Calculated properties

Sn vacancy in BiSnSbO6 (space group P-31c) (in the growth that favours it most) was studied in r2SCAN with HSE06 band edges (remark: further charges may be stable), where its defect formation energy of the +1 charge state for EF at the valence band edge equals 6.15 eV, its defect formation energy of the 0 charge state for EF at the valence band edge equals 6.77 eV, its defect formation energy of the -1 charge state for EF at the valence band edge equals 7.35 eV, its defect formation energy of the -2 charge state for EF at the valence band edge equals 8.24 eV, its defect formation energy of the -3 charge state for EF at the valence band edge equals 9.19 eV and its defect formation energy of the -4 charge state for EF at the valence band edge equals 10.18 eV. Within HSE, La at the Ca position (LaCa) in Ca₃WO₆ (space group R-3) (remark: further charges may be stable) is found to have a transition level ε(1+/0) measured from the VBM of 4.11 eV and a transition level ε(1+/0) measured down from the CBM of 0.76 eV. Within r2SCAN with HSE06 band edges, a native Mo interstitial (Moᵢ) in In₂MoO₆ (space group P4₂/mnm) (remark: further charges may be stable) is found to have an E_ZPL (hole capture, initial charge +5) of 1.59 eV, a lattice reorganization energy λ (h⁺ capture, initial q = +5) of 0.48 eV, a mean phonon energy ħω for hole capture at q = +5 of 76 meV, a lower bound to the Huang-Rhys S factor for hole capture at a centre in charge state +5 of 6.3, a classical barrier ΔEb for non-radiative hole capture in the +5 charge state of 0.63 eV and an emission peak energy for radiative hole capture in charge state +5 of 1.11 eV. N on O's site in Bi2Si2O7 (space group C2/m) (site 8j at 0.25 0.15 0.25) was studied in HSE (remark: further charges may be stable), where its transition level ε(0/1−) measured from the VBM equals 0.81 eV and its transition level ε(0/1−) measured down from the CBM equals 2.67 eV. the Sr₃MoO₆(0 1 0) surface (space group P2₁/c) (O-terminated, with O and SrO beneath) was studied in r²SCAN, where its Δz of surface O (positive away from the slab center) equals -0.46 angstrom. Within r²SCAN, P at the C position complexed with O in an interstitial position (P_C–Oᵢ) in 4H-SiC (space group P6₃mc) is found to have a metastable transition level ε(0/1−) measured from the VBM of 0.62 eV. As vacancy in CdAlAsSe (space group R3m) was studied in HSE (remark: further charges may be stable), where its transition level ε(1−/2−) measured from the VBM equals 1.82 eV and its transition level ε(1−/2−) measured down from the CBM equals 0.19 eV. Within HSE, the La₂OSe₂(1 0 1) surface (space group Pnma) (terminated by Se (out of LaSe), with La (out of LaSe) and Se beneath, from the bulk band edges) is found to have an electron affinity (EA) of 3.64 eV. Within r2SCAN with HSE06 band edges, an O-site vacancy (VO) in BiScO₃ (space group R3c) (remark: further charges may be stable) is found to have a full width at half maximum of the emission band at 300 K for hole capture at charge 0 of 0.53 eV. Within r²SCAN, the Ca₂NbN₃(1 1 -1) surface (space group C2/c) (terminated by a half layer of Ca₂N₂, with CaNb beneath) is found to have an E_surf of 1.09 J m-2. Within r²SCAN, a neutral Ir vacancy in Ba2SrIrO6 (space group C2/m) (Ir-rich) is found to have an energy of formation of 8.87 eV. Within r²SCAN, the (20-1) surface of Dy4B4O11F2 (space group C2/c) (ending in BOF over O) (remark: 4f levels left out) is found to have a filled surface-state position with respect to the VB maximum of 0.62 eV, a lowest empty surface level below the bottom of the conduction band of 0.66 eV and an isotropic part of the surface stress tensor (positive for tension) of -0.5 N/m. Within HSE, the (10-11) surface of calcite-type FeBO3 (space group R-3c) (ending in half a plane of Fe over O, from the bulk band edges) is found to have an IP of 8.83 eV. Within r2SCAN+rVV10, the TlHgAsS₃(1 1 1) surface (space group Cmce) (terminated by S (out of TlS), with Hg, S, As (out of AsS), S (out of AsS), As (out of AsS), S, Hg, S (out of AsS), Tl, Tl (out of TlS) and S beneath, from the bulk band edges) is found to have an IP of 6.02 eV. Ba₄B₂ON₄ (space group Cmce) was studied in r2SCAN with HSE06 band edges, where its p-type pinning energy E_pin(p) − E_VBM equals 1.57 eV. Zr at the Hf position (ZrHf) in K₂HfH₆ (space group P-62m) (equilibrated with the crystal's decomposition phases) was studied in r2SCAN with HSE06 band edges (remark: further charges may be stable), where its defect formation energy of the 0 charge state for EF at the valence band edge equals 0.36 eV, its defect formation energy of the -1 charge state for EF at the valence band edge equals 5.17 eV and its defect formation energy of the -2 charge state for EF at the valence band edge equals 10.95 eV.